DFT results

Cu6In2SnSb (P-6m2); DFT (r2SCAN); calculated density: 8.254 g/cm3; average nearest-neighbor distance: 2.544 angstrom; lattice parameter a: 4.340 angstrom; unit-cell edge length c: 10.50 angstrom; mean distance d_avg of the 11 nearest atoms from the Cu site: 2.768 angstrom
Zn₄ScGaO₇ (P6₃/mmc, hexagonal); DFT (PBEsol); calculated density: 5.392 g/cm3; average nearest-neighbor distance: 1.967 angstrom; lattice parameter a: 3.254 angstrom; unit-cell edge length c: 32.79 angstrom; mean distance d_avg of the 6 nearest atoms from the Sc site: 2.134 angstrom [experiment: a = 3.262, c = 32.89 Å ((1,4)-type)]
Ba4SbAsBr2 (I-4m2); DFT (r2SCAN); calculated density: 4.633 g/cm3; average nearest-neighbor distance: 3.329 angstrom; lattice parameter a: 6.810 angstrom; unit-cell edge length c: 14.00 angstrom; mean distance d_avg of the 6 nearest atoms from the Ba site: 3.441 angstrom
BaNi3Si (P4/nmm); DFT (r2SCAN); calculated density: 6.655 g/cm3; average nearest-neighbor distance: 2.504 angstrom; lattice parameter a: 5.958 angstrom; unit-cell edge length c: 4.801 angstrom; average distance from the Ni site to its first coordination shell: 2.342 angstrom
SrCoPdO6 (P-31m); DFT (r2SCAN); calculated density: 4.929 g/cm3; average nearest-neighbor distance: 1.961 angstrom; lattice parameter a: 4.998 angstrom; unit-cell edge length c: 10.87 angstrom
Zn₇PbSe₇Te (P3m1, trigonal); hybrid DFT (HSE06); calculated density: 5.479 g/cm3; average nearest-neighbor distance: 2.515 angstrom; lattice parameter a: 4.097 angstrom; unit-cell edge length c: 28.05 angstrom; mean distance d_avg of the 4 nearest atoms from the Pb site: 2.927 angstrom
VCr₂InB₄ (Pmmm, orthorhombic); DFT (r2SCAN); calculated density: 6.775 g/cm3; average nearest-neighbor distance: 2.006 angstrom; lattice parameter a: 2.939 angstrom; lattice parameter b: 2.960 angstrom; unit-cell edge length c: 8.816 angstrom; mean distance d_avg of the 2 nearest atoms from the In site: 2.600 angstrom
ordered Sn₂.₅Si₀.₅Pb₂ (Cm, monoclinic); DFT (r2SCAN); calculated density: 6.679 g/cm3; average nearest-neighbor distance: 2.805 angstrom; lattice parameter a: 15.51 angstrom; lattice parameter b: 4.647 angstrom; unit-cell edge length c: 11.46 angstrom; cell angle beta (conventional cell): 119.2 deg